MgCuAs [P3m1], (11-20) surface, 4.1 Å film by r2SCAN => mean distance to the nearest neighbour 2.452 Å, distance between the film's outermost nuclei 2.367 Å, shortest distance between two atoms 2.309 Å
hexagonal LiBaP [P63/mmc, No. 194], (11-20) facet, 9.0 Å film by PBEsol => surface energy 0.76 J/m2
InAlSe2 [Cc], (010) surface, 13.0 Å film by LDA => computed smallest direct gap 1.385 eV
tetragonal Cu4O3 [I41/amd, No. 141], point defect P_Cu (4-fold site), 1 in 16 by r2SCAN+D3(BJ)-ATM => density of states within about 0.4 eV of the Fermi level 0.278 states/eV per atom, spin polarisation near the Fermi level -21.40 %, net spin moment of the cell 5.821 μB, largest spin moment on one atom 0.624 μB
MnSn2 [I4/mcm], Ca substituting for Mn, 25% Ca by PBEsol => density of states within about 0.4 eV of the Fermi level 0.607 states/eV per atom, spin polarisation near the Fermi level -20.80 %, net spin moment of the cell 6.194 μB, largest spin moment on one atom 3.452 μB
AgTeSe4 [P2/c] by r2SCAN (remark: doubtful: it includes the strain energy of another functional's geometry) => energy of formation 0.08 eV/atom
La2Ni2Ga [Cmmm], neutral Ni-on-Ga antisite, 30-atom cell by r2SCAN => density of states within about 0.4 eV of the Fermi level 0.746 states/eV per atom
rock-salt cerium(III) nitride, (110) facet, 5.3 Å film by r2SCAN => work function 2.21 eV